Calculated properties

According to r2SCAN, AlN(000-1) covered by LaIr5 has an interfacial energy σ of 1.24 J m⁻².
At the r²SCAN+rVV10 level, I-42d ZnSiAs2(110) on P-4m2 AlGaAs2(112) [zincblende (110)], fit 3 (remark: not checked against measurements) shows a hole barrier from ZnSiAs2 into AlGaAs2 of 0.15 eV and an electron barrier from AlGaAs2 into ZnSiAs2 of 0.10 eV.
At the r²SCAN+rVV10 level, Mo(111) [Im-3m] with a BN(0001) [P6_3/mmc] overlayer (remark: this method missed its lab check) shows a film's static dielectric constant along the surface normal of 3.25.
According to r2SCAN, 4H-SiC(000-1) covered by ScIr has an interfacial energy σ of 1.71 J m⁻².
According to r²SCAN+rVV10, Pm-3m Ti3AlC(100) on C2/m Ga2O3(100) (remark: this method failed a lab check: work of separation) has a work of separation of 2.31 J m⁻².
According to r2SCAN, a-Al2O3 with a crystalline Ru metal gate, interfacial oxygen 4.5 nm⁻² (remark: a learned potential made the glass) has a separated-electrode WF of 5.707 eV and a work of adhesion W_ad for rigid separation of 1.559 J m⁻².
At the r²SCAN+rVV10 level, Sn(100) on wurtzite-type GaN(10−10) shows an equilibrium interface separation d_eq of 2.30 angstrom.
At the HSE06 with spin–orbit coupling level, Si0.875Ge0.125/Ge on Si(110) shows an electron barrier from Si0.875Ge0.125 into Ge of 0.111 eV, a hole barrier from Si0.875Ge0.125 into Ge of -0.954 eV, a theoretical band gap E_g of Si0.875Ge0.125 of 1.016 eV and a theoretical band gap E_g of Ge of 0.173 eV.
At the r²SCAN+rVV10 level, Pmn21 AgCd2GaS4(010) on I4/mcm AgAuF4(112) shows a work of separation of 0.91 J m⁻², a shortest interfacial contact distance of 2.40 angstrom and an interface dipole of -0.40 eV.
According to r²SCAN with HSE06 band edges, Ag3In on GaN(0001) (remark: this method failed its lab check) has an n-type Schottky barrier height of 0.62 eV and a p-type Schottky barrier height of 2.54 eV.
At the r2SCAN level, crystalline Ir3Al on amorphous ZrO2 with 4.5 O/nm² between them (remark: a learned potential made the glass; this method failed its lab check) shows an effective work function of 5.036 eV.
At the r²SCAN+rVV10 level, P63/mmc Ti2AlC(0001) on Cmcm TlI(010) shows a shortest interfacial contact distance of 2.75 angstrom and an interface dipole of 0.65 eV.